DFT results

When CsPbCl₃(110) grown on Gd₂O₃(110) is calculated with r2SCAN+rVV10, the interface separation energy is 0.86 J m⁻², the smallest cross-interface atomic separation is 2.19 angstrom and the interface dipole potential is 1.13 eV.
We ran r2SCAN+rVV10 with HSE06 band edges on a film of YPt₂(100) on BeS(100) (remark: this method failed a lab check: a barrier's change between two metals on one substrate) and found that its n-SBH is 1.25 eV and its p-SBH is 2.83 eV.
We ran r2SCAN with HSE06 band edges on an IrGa/O-terminated diamond(100) Schottky junction (remark: this method failed its lab check) and found that its n-SBH is 3.23 eV and its p-SBH is 2.06 eV.
When Pbca HfO2(010) on F-43m AlP(110) is calculated with r2SCAN+rVV10, the interface separation energy is 2.02 J m⁻², the smallest cross-interface atomic separation is 1.79 angstrom and the interface dipole potential is -0.84 eV.
When a crystalline Ti₃Ir/amorphous Al₂O₃ gate stack, with 2 interfacial O atoms per nm² is calculated with r2SCAN (remark: a learned potential made the glass; this method failed its lab check), the effective metal work function is 3.895 eV.
We ran r2SCAN+rVV10 on P6322 Ni3N(10-11) on Fm-3m YSe(100) and found that its interface separation energy is 2.90 J m⁻², its smallest cross-interface atomic separation is 2.21 angstrom and its contact potential difference Φ(Ni₃N) − Φ(YSe) is 1.71 eV.
We ran r2SCAN on the Ru host with Se solute at T = 550 K and found that its ΔG_seg at grain boundaries is -1.367 eV, its minimum segregation energy is -1.563 eV and its volume increase per atom of solute in solid solution is 2.529 Å³.
When Ag₂F(011̄1) grown on CaMg₂Sb₂(0001) is calculated with r2SCAN+rVV10, the smallest cross-interface atomic separation is 1.88 angstrom and the interface dipole potential is 0.91 eV.
We ran r2SCAN with HSE06 band edges on Bi on CdZnTe2(110) (remark: this method failed a lab check: a barrier's change between two contacts on one III–V crystal; this method failed a lab check: a barrier's change between two nitrides or other such compounds on Si or Ge) and found that its n-SBH is 0.77 eV and its p-SBH is 0.70 eV.
When an ErZn₁₂/Cd₂SeTe(001) Schottky junction is calculated with r2SCAN, the γ_int is 0.31 J m⁻².
When GaAs0.375P0.625/GaAs on GaAs(001) is calculated with HSE06+SOC, the conduction band offset ΔE_c (positive if lower in GaAs₀.₃₇₅P₀.₆₂₅) is -0.216 eV, the valence band offset ΔE_v (positive if lower in GaAs) is -0.161 eV, the theoretical bandgap of GaAs₀.₃₇₅P₀.₆₂₅ is 1.682 eV and the theoretical bandgap of GaAs is 1.304 eV.
When a LaTe/AlGaN₂(0001) Schottky junction is calculated with r2SCAN with HSE06 band edges (remark: this method failed its lab check), the n-SBH is 0.18 eV and the p-SBH is 4.00 eV.
When an ErAs/SiGe(100) Schottky junction is calculated with r2SCAN with HSE06 band edges (remark: this method failed its lab check; 4f levels left out), the n-SBH is 0.30 eV and the p-SBH is 0.73 eV.
When a TiC/3C-SiC(110) Schottky junction is calculated with r2SCAN, the γ_int is 1.83 J m⁻².
We ran r2SCAN+rVV10 with HSE06 band edges on HfSiO₄(110) with an AgGaTe₂(110) overlayer and found that its valence band offset ΔE_v (positive if lower in HfSiO₄) is 4.30 eV and its conduction band offset ΔE_c (positive if lower in HfSiO₄) is -1.93 eV.
When SnSe(010) [Cmcm] with a CaHCl(001) overlayer is calculated with r2SCAN+rVV10 with HSE06 band edges, the valence band offset ΔE_v (positive if lower in SnSe) is -2.80 eV and the conduction band offset ΔE_c (positive if lower in SnSe) is 1.63 eV.
We ran r2SCAN+rVV10 on NbSb₂(201̄) grown on Ti(101̄0) and found that its interface separation energy is 3.30 J m⁻², its smallest cross-interface atomic separation is 2.70 angstrom and its contact potential difference Φ(NbSb₂) − Φ(Ti) is 0.85 eV.
When F-43m InP(110) on F-43m ZnTe(110) is calculated with r2SCAN+rVV10 with HSE06 band edges (remark: this method missed its lab check), the conduction band offset ΔE_c (positive if lower in ZnTe) is -1.03 eV.
When Nb(110) grown on Si₂N₂O(110) is calculated with r2SCAN+rVV10 (remark: this method failed a lab check: work of separation), the interface separation energy is 2.68 J m⁻².
When La(111) deposited on La₂O₃(0001) (A-type sesquioxide structure) is calculated with r2SCAN+rVV10 with HSE06 band edges, the n-SBH is 0.86 eV.
When a LaSn₃/GaN(0001) Schottky junction is calculated with r2SCAN with HSE06 band edges (remark: this method failed its lab check), the n-SBH is 1.35 eV and the p-SBH is 1.80 eV.
We ran r2SCAN on a Ho/6H-SiC(0001) Schottky junction and found that its γ_int is 0.21 J m⁻².
When HfSn on AlN(0001) is calculated with r2SCAN, the γ_int is 1.74 J m⁻².
We ran r2SCAN+rVV10 on ScAl₃N₄(010) [wurtzite (11-20)] grown on InGaN₂(010) [wurtzite (10-10)] and found that its interface separation energy is 1.91 J m⁻², its smallest cross-interface atomic separation is 1.95 angstrom and its interface dipole potential is -0.50 eV.
When a Ni₃Sn₄/GaN(101̄0) Schottky junction is calculated with r2SCAN with HSE06 band edges (remark: this method failed its lab check), the n-SBH is 0.99 eV and the p-SBH is 2.16 eV.
When TiN(100) grown on CaPdF₆(011̄2) is calculated with r2SCAN+rVV10, the smallest cross-interface atomic separation is 1.75 angstrom and the interface dipole potential is -3.54 eV.
When Ir(111) on HfO2(001) (tetragonal zirconia structure) is calculated with r2SCAN+rVV10 with HSE06 band edges, the n-SBH is 2.51 eV.
When AlInAs₂(100) [zincblende (110)] grown on SiC(100) [F4̄3m] is calculated with r2SCAN+rVV10, the smallest cross-interface atomic separation is 1.83 angstrom.
We ran r2SCAN+rVV10 on Bi(0001) deposited on Pt₂Si(101) (ThH2 structure) and found that its work of interfacial separation per unit area is 1.25 J m⁻², its work of adhesion (capped at twice the metal surface energy) is 0.62 J m⁻², its wetting angle θ is 0 deg and its vertical distance across the interface is 2.12 angstrom.
When tetragonal YSi₂(101) grown on NiF₂(100) is calculated with r2SCAN+rVV10 (remark: this method failed a lab check: work of separation), the interface separation energy is 2.00 J m⁻².
We ran r2SCAN+rVV10 on monolayer WSSe (S side down) on Ti(0001) (remark: the sheet didn't stay whole) and found that its unrelaxed separation energy per unit area is 2.308 J m⁻², its out-of-plane spacing between the 2D layer and the electrode is 2.014 angstrom, its contact work function is 4.659 eV and its vacuum-level shift ΔE_vac upon sheet adsorption is -0.646 eV.
When a crystalline Mo₃Ni/amorphous Al₂O₃ gate stack is calculated with r2SCAN (remark: a learned potential made the glass; this method failed its lab check), the effective metal work function is 4.104 eV.